Calculated properties

Li$_{2}$Tl$_{2}$SSe$_{3}$ (C2, no. 5)
functional: hybrid DFT (HSE06)
mean bond length at the Se site for 4-fold coordination: 2.607 Å

Mg3BN3 (P4/mmm)
functional: HISS
calculated electronic band gap: 2.1 eV

CuAlSeS (Cc, no. 9)
functional: Hartree-Fock
Hill-averaged shear modulus G$_{H}$: 28.59 GPa
E$_{Hill}$: 72.36 GPa
highest Gamma-point phonon wavenumber of the calculated cell: 433.0 1/cm
mixing energy relative to CuAlSe$_{2}$ and CuAlS$_{2}$ in the I$\bar{4}$2d structure: 6.555 meV per atom
Poisson's ratio (Hill): 0.265
longitudinal wave speed c$_{L}$ in a polycrystal: 4.951 km/s

Ca$_{3}$Hf$_{3}$Sb$_{2}$P$_{4}$ (P$\bar{1}$, no. 2)
functional: optB86b-vdW
density of electronic states g(E) within roughly 0.4 eV on either side of the Fermi level: 0.215 states/eV per atom

K$_{2}$SnCd$_{2}$Te$_{4}$ (C2/m, no. 12)
functional: DFT (PBEsol)
Debye temperature from elastic wave velocities: 151.2 K

Ca$_{2}$Sn$_{3}$Zn (P1, no. 1)
functional: SOGGA
calculated electronic band gap: 0.0 eV

Li$_{2}$CrInO$_{4}$ (C2/m, no. 12)
functional: r²SCAN0
calculated electronic band gap: 5.6 eV

AlGa4P4Sb (R3m)
functional: DFT (r2SCAN)
remark: doubtful
lattice thermal conductivity in the c direction at 300 K: 14.50 W m-1 K-1

Sc$_{3}$GaAl$_{2}$N$_{6}$ (P$\bar{3}$m1, no. 164)
functional: DFT (PBEsol)
ε(0): 35

GeSiCSn (Cc, no. 9), at 10 GPa
functional: HISS
calculated electronic band gap: 0.7 eV

bismuth oxyselenide (Bi$_{2}$O$_{2}$Se) (I4/mmm, no. 139), +3% (100) biaxial strain, out-of-plane dimension fixed
functional: DFT (r2SCAN)
ΔE vs. the undeformed cell: 18.70 meV per atom
average in-plane normal stress (+ tensile, − compressive): 5.006 GPa

YCu4Ga2 (I4/mmm)
functional: DFT (PBEsol)
electrical resistivity at 300 K: 17 μΩ·cm